1. Ni3RuSb3 (nickel ruthenium antimonide) in P21: DFT (PBEsol) calculated band gap 0.0 eV
2. Ca3CuFe2O7 (calcium copper iron oxide) in Pmc21: r2SCAN+U magnetic moment 0.0 μB/atom
3. VWCr2 intermetallic in F-43m: DFT (r2SCAN) magnetic moment 0.0 μB/atom
4. Mn3Cu intermetallic in Pm-3m: DFT (r2SCAN) magnetic moment 0.0 μB/atom
5. TaOs2 intermetallic in I41/amd, compare: mixture: DFT (PBEsol) volume in PBEsol 15.11 Å³ per atom, formation energy in PBEsol -0.181 eV per atom
6. Cu6Zn9Te2 in P-4m2: hybrid DFT (HSE06) calculated band gap 0.0 eV
7. WGaSi (tungsten gallium silicide) in P-1, spin-paired calculation: DFT (r2SCAN) density 10.92 g/cm³, cohesive energy 5.29 eV/atom, states at Fermi level 0.332 per eV per atom
8. LaNiO2 in C2/m: r2SCAN+U density 5.26 g/cm³, energy above competing phases 266 meV/atom